Computed values

Calculations on BiSbSeTe2 [C2/m] (ε_biax = +3% in the (100) plane) with PET-MAD-S 1.6+D3(BJ) (machine-learned potential) yield an average volume per atom of 33 Å³ per atom.

With DFT (PBEsol), we obtain for ordered Pd2Si0.5Ge0.5 [P-6m2] (P = 9 GPa) an average volume per atom of 14 Å³ per atom.

With DFT (PBEsol), we obtain for RuPt2NiGe4 [Pm] (-1.5% uniaxial strain parallel to [010]) an average volume per atom of 15 Å³ per atom.

Calculations on TaMoRu3Co3 [P4mm] with DFT (r2SCAN) yield an average volume per atom of 13 Å³ per atom.

With DFT (PBEsol), we obtain for Mn2FeCo [Pmm2] (-1% uniaxial strain along [001]) (remark: doubtful) an average volume per atom of 10 Å³ per atom.

Calculations on Sr2TiSnO6 [P4/mmm] with DFT (PBE) yield an average volume per atom of 13 Å³ per atom.

With DFT (PBEsol), we obtain for AlIn3N4 [P-43m] an average volume per atom of 14 Å³ per atom.

Calculations on InAl2P3 [P3m1] with DFT (PBEsol) yield an average volume per atom of 22 Å³ per atom.

With DFT (PBE), we obtain for InCuO [Cmme] an average volume per atom of 19 Å³ per atom.

With DFT (PBE), we obtain for CaSrTi2O6 [Pmm2] (+1.5% uniaxial strain parallel to [100]) an average volume per atom of 12 Å³ per atom.

With DFT (PBEsol), we obtain for GeSnO3 [Pm-3m] an average volume per atom of 13 Å³ per atom.

With DFT-LDA, we obtain for Pt3Al7 [Im-3m] (ε_biax = -1% in the (110) plane) an average volume per atom of 16 Å³ per atom.